gaseous SbH(iPr)2, name: hydridodiisopropylantimony; binary-encounter-Bethe (BEB) theory on Hartree-Fock orbitals with an ωB97M-V threshold (remark: this method missed its lab check); maximum total electron-impact ionization cross section: 21.3 Å²